Calculated properties

4H-SiC (space group P63mc), B on C's site next to a vacancy of C by DFT (r2SCAN) → binding energy ((B_C–Va_C)⁺ from B_C⁻ + Va_C²⁺, positive means attraction) 1.15 eV, binding energy ((B_C–Va_C)⁰ from B_C⁻ + Va_C⁺, positive means attraction) 0.86 eV, binding energy ((B_C–Va_C)⁻ from B_C⁻ + Va_C⁰, positive means attraction) 0.62 eV
beta-Ga2O3, Va_Ga-S_O associate by hybrid DFT (HSE06) (remark: S_O–v_Ga(+3) can rearrange into a lower defect; S_O–v_Ga can rearrange into a lower defect; the host may rearrange around v_Ga(-2); v_Ga can rearrange into a lower defect) → binding energy (Fermi energy at mid-gap, positive means attraction) 4.67 eV